We ran HSE06 on ordered Ta0.5Nb0.5Pt in C2/m (+2.4% (001) biaxial strain) and found that its average volume per atom is 16.6 Å^3/atom.

When LaMoN3 in Cmcm is calculated with r2SCAN+SOC, the formation enthalpy is -1.05 eV per atom.

When TiTaW2 in Pmmm is calculated with PBEsol, the intrinsic resistivity at 300 K is 14.6 micro-ohm cm.

We ran r2SCAN on Ti2Se3 in R-3c (+1% (0001) biaxial strain) and found that its unit cell dimension a is 6.459 Å, its unit-cell parameter c is 17.42 Å, its mass density is 5.264 g/cm^3, its mean NN distance is 2.552 Å, its minimum first-shell coordination distance d_min of Ti is 2.552 Å and its longest Ti bond length in the first coordination shell is 2.777 Å.

In experiments on BeO (P63mc) at ambient pressure, the band gap is 10.6 eV. We ran B3PW91 on BeO in F-43m (at 4 GPa) and found that its theoretical direct band gap is 9.985 eV.

When Rh5Zn in P4/mmm (+0.8% biaxial strain in the (001) plane) is calculated with PBEsol, the DOS within ~0.2 eV of E_F is 1.251 states/eV per atom, the energy relative to the unstrained structure is 2.087 meV atom⁻¹ and the mean biaxial stress (tension positive) is 2.788 GPa.

When B3Al4P3As4 in R3m is calculated with PBEsol, the bulk modulus B is 94 GPa.

When CeCuOSe in P4/nmm is calculated with r2SCAN, the DOS within ~0.2 eV of E_F is 0.471 states/eV per atom, the spin polarization near the Fermi level is 100 % and the highest spin moment of any atom is 0.907 μB.

We ran MACE-MPA-0 (machine-learned potential) on YNi3Au2 in P6/mmm (remark: without LO-TO splitting) and found that its highest Γ-point phonon frequency is 233 1/cm.

When TaAl4 in I4/m is calculated with r2SCAN, the average volume per atom is 16.0 Å^3/atom.

When Zr2As in I4/mmm is calculated with HSE06, the average volume per atom is 19.5 Å^3/atom.

When RhNiHg2 in P4/mmm is calculated with PBEsol, the DOS within ~0.2 eV of E_F is 0.318 states/eV per atom, the avg. Fermi velocity v_F is 5.711 10⁵ m/s, the G_H is 50.91 GPa, the aggregate Young's modulus Y (VRH) is 138.4 GPa, the c11 is 262.3 GPa and the c12 is 78.37 GPa.